Calculated properties

- manganese diantimonide (MnSb<sub>2</sub>) (space group I4/mcm): MACE-MPA-0 (machine-learned potential) shear modulus (Hill average) 25.89 GPa, Young's modulus (Hill average) 66.23 GPa, elastic constant C11 95.37 GPa, elastic constant C12 29.77 GPa, elastic constant C13 28.06 GPa, elastic constant C33 87.19 GPa
- BaAl<sub>3</sub>Si (space group I4mm): PET-MAD-S 1.6 (machine-learned potential) shear modulus (Hill average) 37.89 GPa, Young's modulus (Hill average) 93.95 GPa, elastic constant C11 94.73 GPa, elastic constant C12 38.96 GPa, elastic constant C13 43.63 GPa, elastic constant C33 99.87 GPa
- KZrO3 (space group C2/m): MACE-MPA-0 (machine-learned potential) shear modulus (Hill average) 38.31 GPa, Young's modulus (Hill average) 101.2 GPa, Poisson's ratio (Hill average) 0.321, longitudinal speed of sound in a polycrystal 6.107 km/s, transverse speed of sound in a polycrystal 3.135 km/s, elastic Debye temperature 422.1 K
- SiAsS (space group P-1): rev-vdW-DF2 shear modulus (Hill average) 14.86 GPa, Young's modulus (Hill average) 37.07 GPa, Poisson's ratio (Hill average) 0.247
- MgZn<sub>4</sub>Se<sub>2</sub>Te<sub>3</sub> (space group R3m): PET-OMat-S (machine-learned potential) shear modulus (Hill average) 19.93 GPa, Young's modulus (Hill average) 51.79 GPa, elastic constant C11 73.08 GPa, elastic constant C12 28.06 GPa, elastic constant C13 25.03 GPa, elastic constant C33 85.37 GPa
- YAlCO (space group R-3m): MACE-MPA-0 (machine-learned potential) shear modulus (Hill average) 90.07 GPa, Young's modulus (Hill average) 226.6 GPa, elastic constant C11 278.4 GPa, elastic constant C12 97.97 GPa, elastic constant C13 96.65 GPa, elastic constant C33 263.3 GPa
- Ca<sub>2</sub>Mg<sub>3</sub>Al (space group R-3m): PET-OMAD-S (machine-learned potential) shear modulus (Hill average) 19.80 GPa, Young's modulus (Hill average) 49.28 GPa, elastic constant C11 58.03 GPa, elastic constant C12 17.22 GPa, elastic constant C13 19.31 GPa, elastic constant C33 61.87 GPa
- In6AsP2Sb3 (space group C2/m): PET-MAD-S 1.6 (machine-learned potential) shear modulus (Hill average) 24.49 GPa, Young's modulus (Hill average) 64.55 GPa, highest zone-centre vibration of the computed cell 217.1 cm⁻¹, energy of mixing from In2AsSb and In2PSb in the R-3m structure 1.189 meV/atom, Poisson's ratio (Hill average) 0.318, longitudinal speed of sound in a polycrystal 3.712 km/s
- ordered AlP<sub>0.2</sub>Sb<sub>0.8</sub> (space group R3m): PBEsol shear modulus (Hill average) 30.67 GPa, Young's modulus (Hill average) 78.16 GPa, elastic constant C11 102.7 GPa, elastic constant C12 36.43 GPa, elastic constant C13 31.90 GPa
- SrScTe<sub>3</sub> (space group C2/m): PET-OMat-S (machine-learned potential) shear modulus (Hill average) 14.31 GPa, Young's modulus (Hill average) 36.70 GPa, highest zone-centre vibration of the computed cell 197.2 cm⁻¹, Poisson's ratio (Hill average) 0.283, longitudinal speed of sound in a polycrystal 3.219 km/s, transverse speed of sound in a polycrystal 1.772 km/s
- Pt<sub>2</sub>AuCu<sub>3</sub> (space group P4/mmm): PBEsol shear modulus (Hill average) 44.50 GPa, Young's modulus (Hill average) 124.6 GPa, elastic constant C11 213.1 GPa, elastic constant C12 205.8 GPa, elastic constant C13 197.9 GPa, elastic constant C33 234.5 GPa
- ordered Sc<sub>0.6</sub>Al<sub>0.4</sub>N (space group C2/m): PET-MAD-S 1.6 (machine-learned potential) shear modulus (Hill average) 169.4 GPa, Young's modulus (Hill average) 401.3 GPa, Poisson's ratio (Hill average) 0.184, longitudinal speed of sound in a polycrystal 10.15 km/s, transverse speed of sound in a polycrystal 6.315 km/s, elastic Debye temperature 958.0 K